First-principles data

r²SCAN run on Co4Ga3Al [P4/mmm] finished: interband ε_2 at 0.5 eV = 21, interband ε_2 at 0.75 eV = 22, interband ε_2 at 1 eV = 22, interband ε_2 at 1.25 eV = 22, interband ε_2 at 1.5 eV = 19, interband ε_2 at 2 eV = 16
r²SCAN run on CaPtTeO6 [P-31c] finished: theoretical E_g (direct) = 2.87 eV, theoretical E_g^SOC = 2.76 eV
r²SCAN run on cubic Ga12Y4Ge [Im-3m, cubic] finished: V_zz at the Y nucleus = 5.44 ×10²¹ V/m², EFG asymmetry parameter η at the Y site = 0.00, V_zz at the Ge nucleus = 0.00 ×10²¹ V/m²
r²SCAN run on orthorhombic Au2CuZr [Pmmn, orthorhombic] finished: CIE L* = 78, a* (CIELAB colour) = 0.00, b* = 7, C*_ab = 7
r²SCAN run on orthorhombic CaSr5 [Amm2, orthorhombic] finished: average QTAIM atomic volume of Sr = 45.1 Å3, average QTAIM atomic volume of Ca = 65.8 Å3
r2SCAN+rVV10 run on tetragonal BiMnRb [P4/nmm, tetragonal] finished: atomic volume = 33 Å3/atom
r2SCAN+U run on monoclinic Ni2K3O4 [P21/m, monoclinic] finished: E_f = -1.3 eV per atom
r2SCAN+rVV10 shifted to the HSE06 gap run on triclinic C15H11N5O [P-1, triclinic] finished: zero-frequency electronic refractive index = 1.89, high-frequency dielectric constant = 3.57, refractive index n (λ = 589 nm) = 1.98, long-wavelength birefringence = 0.428, birefringence (λ = 589 nm) = 0.546, Abbe number = 9.6
r²SCAN run on Rb2PbZnO4 [I-4] finished: atomic volume = 18 Å3/atom
r²SCAN run on tetragonal Cu2LiAsSe4 [I-42m, tetragonal] finished: distance to the convex hull = 11 meV atom⁻¹, cohesive energy E_c = 3.20 eV per atom, ρ = 4.91 g cm⁻³
r²SCAN run on monoclinic Re2CuBa4O12 [C2/m, monoclinic] finished: electron DOS mass m_de = 13 m_0, effective DOS N_c (T = 300 K) = 1.1e+21 cm⁻³, energy difference from the first conduction band to the next with the same spin = 0.42 eV, energy offset to the CBM of the other spin channel = 0.47 eV, hole effective mass = 11 m_0, m_dh* = 9.7 m_0
r2SCAN+rVV10 run on trigonal SbTeCl [P3m1, trigonal] finished: electron DOS mass m_de = 0.23 m_0, effective DOS N_c (T = 300 K) = 2.8e+18 cm⁻³, splitting between the lowest and second-lowest conduction bands = 0.70 eV, hole effective mass = 0.71 m_0, m_dh* = 0.81 m_0, N_v at 300 K = 1.8e+19 cm⁻³